First-principles data

crystal	theory	result
Pb(100) [Fm-3m] on a NaMgF3(101) [Pnma] substrate	r²SCAN+rVV10	shortest distance across 2.90 Å; interface dipole 0.272 eV
I4/mcm W5Si3(100) on R-3c Fe2O3(10-11)	r²SCAN+rVV10	shortest distance across 1.68 Å; interface dipole -0.874 eV
NbAs(001) [I41md] on a Ba2NF(10-14) [R-3m] substrate	r²SCAN+rVV10	shortest distance across 1.87 Å; interface dipole 3.49 eV
AlInAs2(100) [P-4m2] [zincblende (110)] on a GeO2(10-11) [P3121] substrate	r²SCAN+rVV10	shortest distance across 1.74 Å